Calculated properties

At the RPBE level, a F<sub>O</sub> center (next to 1 Mg and 3 Mo) in hexagonal Mg2 Mo3 O8 in P6<sub>3</sub>mc (1-in-16 replacement) (remark: doubtful: the cells may differ in a second way, such as a distortion that only some of them made, so their differences needn't come from the stated change) shows an average DOS within approximately ±0.4 eV of the Fermi level of 0.185 states/eV per atom.